Calculated properties

1. W (space group Im-3m), kink in the step along [-111] on the (211) surface, unreconstructed, from the vicinal (15 5 8) and (15 7 10) surfaces with kinks 8.2 Å apart and terraces 10.7 and 11.7 Å wide, mean of its two sorts of kink: RPBE on rescaled PBEsol geometries (remark: the same calculation in r2SCAN+rVV10 missed its lab check; not converged with the slab's thickness or the k-mesh) formation energy per kink 383 meV, estimated mean kink–kink distance for noninteracting thermal kinks at T = 25 °C 410000 nm, estimated mean kink–kink distance for noninteracting thermal kinks at T = 200 °C 1700 nm, estimated mean kink–kink distance for noninteracting thermal kinks at T = 400 °C 100 nm
2. cubic aluminum (space group #225), A-step kink (close-packed edge, square microfacet) on (111) terraces, modeled as a stepped and kinked (15 13 23) surface, not reconstructed, inter-kink distance = 12.8 Å, terrace width = 9.3 Å: LDA on rescaled PBEsol geometries (remark: the same calculation in r2SCAN+rVV10 missed its lab check; not converged with the slab's thickness or the k-mesh) formation energy per kink 79 meV, estimated mean kink–kink distance for noninteracting thermal kinks at T = 25 °C 3.3 nm, estimated mean kink–kink distance for noninteracting thermal kinks at T = 200 °C 1.3 nm, estimated mean kink–kink distance for noninteracting thermal kinks at T = 400 °C 0.83 nm